monoclinic Ba2GeSe2S2 in P21/m; HSE06 hybrid DFT; V/N: 29.9 A^3/atom
tetragonal Lu5IrIn4 in P4/mmm; DFT (PBEsol); V/N: 22.9 A^3/atom
rhombohedral Ge2C3 in R3m, under an applied pressure of 2 GPa; r2SCAN meta-GGA; V/N: 11.1 A^3/atom
rhombohedral InAsF6 in R-3; HSE06 hybrid DFT; V/N: 16.5 A^3/atom